Tantalum substituting for ruthenium (Ta_Ru) in ruthenium monosilicide (RuSi) (Pm-3m) was studied in PBEsol on r2SCAN geometries (remark: not checked against measurements), where its defect formation energy of dissolved Ta, chemical potentials fixed by bulk Ta and bulk Ru equals 1.80 eV.
Cadmium substituting for rhodium (Cd_Rh) in rhodium silicide (RhSi) (Pnma) was studied in PBEsol on r2SCAN geometries (remark: not checked against measurements), where its defect formation energy of dissolved Cd, chemical potentials fixed by bulk Cd and bulk Rh equals 2.84 eV.
Within PBEsol on r2SCAN geometries, an added Pt atom in a-TaB2 (relaxation started from the biggest holes in the network, averaged over sites) (remark: not checked against measurements; a learned potential made the glass) is found to have a solution energy with respect to elemental bulk Pt of 0.26 eV.
The bound Ar–vacancy pair, with the vacancy on the Ta site, in tantalum mononitride (TaN) (P-6m2) (Ar surrounded by 6 N and 8 Ta, including the cost of creating the vacancy, relative to gas-phase Ar and pure elemental Ta) was studied in PBEsol on rescaled r2SCAN geometries (remark: not checked against measurements), where its E_sol (no ZPE) equals 10.07 eV and its energy of solution corrected for zero-point vibrations using r2SCAN frequencies equals 10.13 eV.
Within DFT-r2SCAN, an added Sb atom in a-Ta50N32O18 (relaxation started from the biggest holes in the network, averaged over sites) (remark: not checked against measurements; a learned potential made the glass; the glass settled further at some sites) is found to have a solution energy with respect to elemental bulk Sb of 1.12 eV.
Within rev-vdW-DF2 on r2SCAN+rVV10 geometries, one Xe atom in non-crystalline TiSi2O6 (min.-energy site, 1 cell, d(center–nearest atom) = 3.06 Å in pristine glass, min. contact d(Xe···O) = 3.22 Å) (remark: not checked against measurements; a learned potential made the glass) is found to have a dissolution energy (referenced to the free gas, negative if favorable) of -0.15 eV.
The bound Ar–vacancy pair, with the vacancy on the Al site, in rhodium aluminide (RhAl) (Pm-3m) (Ar surrounded by 8 Rh and 6 Al, including the cost of creating the vacancy, relative to gas-phase Ar and pure elemental Al) was studied in PBEsol on rescaled r2SCAN geometries (remark: not checked against measurements), where its E_sol (no ZPE) equals 7.78 eV and its energy of solution corrected for zero-point vibrations using r2SCAN frequencies equals 7.83 eV.
an extra Cr atom in hydrogenated amorphous silicon nitride (SiN:H) with 20% H (charge +1, Fermi level at mid-gap, mean over cells' lowest sites) was studied in r2SCAN+rVV10 on r2SCAN geometries (remark: not checked against measurements; the glass is a bond-switching model; the guest binds to a flaw of the glass in some cells), where its solution energy with respect to elemental bulk Cr equals 1.23 eV and its formation energy with μ_Cr set to the energy of an isolated Cr atom equals -2.52 eV.
Within optB86b-vdW on r2SCAN geometries, Re on Mo's site in Mo2N (I41/amd) (remark: not checked against measurements; the host's order may not be its lowest; the perfect host can distort, which makes this less sure; may not be converged with the cell's size) is found to have a defect formation energy of dissolved Re, chemical potentials fixed by bulk Re and bulk Mo of 0.68 eV.
Sb on Al's site in Al (Fm-3m) was studied in PBEsol on r2SCAN geometries (remark: not checked against measurements), where its Sb defect formation energy (reference: elemental bulk Sb) equals 1.00 eV.
Within PBEsol on r2SCAN geometries, an added Mo atom in a-Zn2SiO4 (charge state +3, EF at midgap, averaged over the lowest-energy site of each cell) (remark: not checked against measurements; a learned potential made the glass) is found to have a solution energy with respect to elemental bulk Mo of 0.11 eV.
Within DFT-r2SCAN, rhodium substituting for carbon (Rh_C) in tantalum monocarbide (TaC) (Fm-3m) (chemical potentials bounded by the elemental phases or spontaneous vacancy formation, competing compounds not considered) (remark: not checked against measurements) is found to have a dissolution energy of Rh from bulk Rh (Ta-rich) of 3.44 eV and a dissolution energy of Rh from bulk Rh (C-rich) of 4.07 eV.
an added Sr atom in a-Si2N2O (q = 0, average of the lowest-energy sites of the cells) was studied in HSE06 on r2SCAN geometries (remark: not checked against measurements; a learned potential made the glass; the guest binds to a flaw of the glass in some cells; the glass settled further in some cells), where its formation energy with μ_Sr set to the energy of an isolated Sr atom equals -3.25 eV.
Within DFT-r2SCAN, platinum substituting for aluminum (Pt_Al) in OsAl (Pm-3m) (chemical potentials bounded by the elemental phases or spontaneous vacancy formation, competing compounds not considered) (remark: not checked against measurements) is found to have a dissolution energy of Pt from bulk Pt (Os-rich) of 0.98 eV and a dissolution energy of Pt from bulk Pt (Al-rich) of 1.86 eV.
Within RPBE on r2SCAN geometries, chromium substituting for aluminum (Cr_Al) in TiAlN2 (I41/amd) (chemically ordered alloy) (remark: not checked against measurements) is found to have a defect formation energy of dissolved Cr, chemical potentials fixed by bulk Cr and bulk Al of 0.79 eV.
Within DFT-r2SCAN, osmium substituting for titanium (Os_Ti) in titanium mononitride (TiN) (Fm-3m) (chemical potentials bounded by the elemental phases or spontaneous vacancy formation, competing compounds not considered) (remark: not checked against measurements) is found to have a dissolution energy of Os from bulk Os (Ti-rich) of 5.07 eV and a dissolution energy of Os from bulk Os (N-rich) of 2.85 eV.
Within PBEsol on rescaled r2SCAN geometries, the bound Cl–vacancy pair, with the vacancy on the V site, in vanadium aluminum carbide (V2AlC) (P63/mmc) (Cl adjacent to 3 V, after one lattice Al hops into the V vacancy, counting the cost of creating the vacancy, Cl2 gas as Cl source, pure V as sink for the removed atom) (remark: not checked against measurements) is found to have an E_sol (no ZPE) of 3.04 eV and an energy of solution corrected for zero-point vibrations using r2SCAN frequencies of 3.07 eV.
Within r2SCAN+rVV10, one Kr atom in non-crystalline LaAlO3 (min.-energy site, 1 cell, d(center–nearest atom) = 1.92 Å in pristine glass, min. contact d(Kr···O) = 2.87 Å) (remark: not checked against measurements; a learned potential made the glass; bonds of the glass change) is found to have a dissolution energy (referenced to the free gas, negative if favorable) of 1.03 eV and a change in zero-point energy on dissolution of 0.02 eV.
Within RPBE on rescaled r2SCAN geometries, the bound I–vacancy pair, with the vacancy on the Si site, in titanium disilicide (TiSi2) (Fddd) (5 Ti and 9 Si around the I atom, energy to form the vacancy counted, I2 gas as the I source, removed Si placed in a pure Si reservoir) (remark: not checked against measurements) is found to have an E_sol (no ZPE) of 2.90 eV and an energy of solution corrected for zero-point vibrations using r2SCAN frequencies of 2.93 eV.
Within RPBE on r2SCAN geometries, K on Ti's site in RuTi (Pm-3m) (rich limits set by the pure elements or spontaneous vacancies, ignoring other compounds) (remark: not checked against measurements; may not be converged with the cell's size) is found to have a dissolution energy of K from bulk K (Ru-rich) of 5.23 eV and a dissolution energy of K from bulk K (Ti-rich) of 6.71 eV.
Within optB86b-vdW on r2SCAN geometries, Y on Ta's site in Ta (Im-3m) (remark: not checked against measurements; may not be converged with the cell's size) is found to have an Y defect formation energy (reference: elemental bulk Y) of 1.86 eV.
Within DFT-r2SCAN, an extra V atom in amorphous W39Si23N38 (relaxed from the largest voids, mean over sites) (remark: not checked against measurements; a learned potential made the glass; the glass settled further at some sites) is found to have a solution energy with respect to elemental bulk V of -0.79 eV.
Within RPBE on rescaled r2SCAN geometries, P trapped at a vacancy of N in ZrN (Fm-3m) (P next to 6 Zr, including the vacancy's formation, P taken from P2 gas, removed N referred to the pure element) (remark: not checked against measurements) is found to have an E_sol (no ZPE) of 2.04 eV and an energy of solution corrected for zero-point vibrations using r2SCAN frequencies of 2.10 eV.
Within RPBE on r2SCAN geometries, magnesium substituting for silicon (Mg_Si) in molybdenum disilicide (MoSi2) (I4/mmm) (remark: not checked against measurements; may not be converged with the cell's size) is found to have a defect formation energy of dissolved Mg, chemical potentials fixed by bulk Mg and bulk Si of 1.26 eV.
Within PBE0-D3(BJ) on r2SCAN+rVV10 geometries, one triplet O2 molecule in non-crystalline HfAl2O5 (min.-energy site, 1 cell, d(center–nearest atom) = 1.35 Å in pristine glass, min. contact d(O···Al) = 2.11 Å) (remark: not checked against measurements; a learned potential made the glass; bonds of the glass change; the search can miss sites where the gas takes an electron or reacts) is found to have a dissolution energy (referenced to the free gas, negative if favorable) of 1.70 eV.
Calcium substituting for titanium (Ca_Ti) in dititanium nitride (Ti2N) (P42/mnm) was studied in RPBE on r2SCAN geometries (remark: not checked against measurements), where its defect formation energy of dissolved Ca, chemical potentials fixed by bulk Ca and bulk Ti equals 2.95 eV.
Yttrium substituting for aluminum (Y_Al) in Ti2AlC (P63/mmc) was studied in PBEsol on r2SCAN geometries (remark: not checked against measurements), where its defect formation energy of dissolved Y, chemical potentials fixed by bulk Y and bulk Al equals 1.42 eV.
Sn on C's site in Ta2AlC (P63/mmc) was studied in DFT-r2SCAN (remark: not checked against measurements), where its solution energy of Sn relative to bulk Sn and diamond equals 9.49 eV.
Yttrium substituting for niobium (Y_Nb) in niobium disilicide (NbSi2) (P6222) (chemical potentials bounded by the elemental phases or spontaneous vacancy formation, competing compounds not considered) was studied in PBEsol on r2SCAN geometries (remark: not checked against measurements), where its dissolution energy of Y from bulk Y (Nb-rich) equals 1.65 eV and its dissolution energy of Y from bulk Y (Si-rich) equals -0.32 eV.
Silver substituting for carbon (Ag_C) in hafnium monocarbide (HfC) (Fm-3m) was studied in optB86b-vdW on r2SCAN geometries (remark: not checked against measurements), where its solution energy of Ag relative to bulk Ag and diamond equals 5.09 eV.
Silicon substituting for phosphorus (Si_P) in molybdenum phosphide (MoP) (P-6m2) was studied in PBEsol on r2SCAN geometries (remark: not checked against measurements), where its defect formation energy of dissolved Si, chemical potentials fixed by bulk Si and bulk P equals 0.73 eV.
Within RPBE on r2SCAN geometries, lanthanum substituting for iridium (La_Ir) in iridium dioxide (IrO2) (P42/mnm) (remark: not checked against measurements) is found to have a defect formation energy of dissolved La, chemical potentials fixed by bulk La and bulk Ir of -4.11 eV.